a-InGaZnO<sub>4</sub> functionalized with OH at 6.9 groups/nm², N atom (in C4H13N2OSn; bonded to 2 C and Sn, and to Ga of the surface) of the adsorbed product of the step O-Sn(NMe2)3* + H2O → O-Sn(NMe2)2(OH)* + HNMe2 (earlier: Sn(NMe2)4 binds at O-H and loses NMe2 as HNMe2), areal coverage of 0.86 per square nanometer by r2SCAN+rVV10 (remark: one small patch, and a learned potential made the glass; the surface is metastable, as it has a lower form; the product may have lower forms) => shortest N-C bond distance 1.47 Å, d<sub>max</sub>(N–C) 1.48 Å, nitrogen–tin bond length 2.23 Å, N–Ga bond length to the surface 1.96 Å, height along the surface normal, measured from the adsorbate-free slab's topmost heavy atom 0.7 Å
Ru(0001) with one fcc-bound H atom per top-layer Ru atom, N atom (in C16H41HfN4, which has no bond to the surface; bonded to 2 C and Hf; one of 3 alike) of reacted Hf(NEt2)4 (turned into C16H41HfN4 (with H from the slab, with no bond to the surface)), areal coverage of 0.63 per square nanometer by r2SCAN+rVV10 (remark: other products may be lower) => shortest N-C bond distance 1.46 Å, d<sub>max</sub>(N–C) 1.47 Å, nitrogen–hafnium bond length 2.00 Å, height along the surface normal, measured from the adsorbate-free slab's topmost heavy atom 4.4 Å
aminated (001) surface of monoclinic HfO<sub>2</sub> with 3.8 bridging NH<sub>2</sub> and 3.8 bridging OH groups per nm², N atom (in C8H25N4Sn; bonded to 2 C and Sn; one of 2 alike) of reacted Sn(NMe2)4 (turned into C8H25N4Sn (with H from the slab, on Hf and N)), areal coverage of 0.95 per square nanometer by r2SCAN+rVV10 (remark: the surface is metastable, as it has a lower form; other products may be lower) => shortest N-C bond distance 1.44 Å, d<sub>max</sub>(N–C) 1.45 Å, nitrogen–tin bond length 2.08 Å, height along the surface normal, measured from the adsorbate-free slab's topmost heavy atom 3.6 Å